DFT results

1. Ta2NbGe3C6 (P3m1): DFT-HSE06 average volume per atom 13 Å³ per atom
2. VAgCd2 (P4/mmm), with the lattice vectors of VCuCd2: DFT-r2SCAN ⟨d_NN⟩ 2.888 Å, Ag-site bond length averaged over the 12 nearest neighbours 2.900 Å
3. Mg6CdAl (P4/mmm): LAK DOS near E_F (about ±0.2 eV) 0.350 states/eV per atom
4. HfTaMoS6 (R3): DFT-PBEsol (remark: doubtful: it includes the strain energy of another functional's geometry) E_form -1.1 eV atom⁻¹
5. MnIr2Al3 (P4/mmm), -3.6% biaxial strain in the (110) plane: PBEsol+DMFT maximum long-time d-shell magnetic moment in the paramagnetic phase 1.425 Bohr magnetons, maximum equal-time d-shell moment 2.241 Bohr magnetons, quasiparticle mass renormalization 2.687
6. MgPd3 (P6_3/mmc): PET-OMat-S (machine-learned potential) B_0 127 GPa
7. C10H4N2S2 (P-1): HSE06+D3(BJ) calculated lowest direct band-gap energy E_dir 2.914 eV, hole effective mass (harmonic mean over directions) 1.850 m_e
8. Sr5PbSe6 (P-31m), with the lattice vectors of Sr5PbTe6: DFT-HSE06 calculated lowest direct band-gap energy E_dir 3.022 eV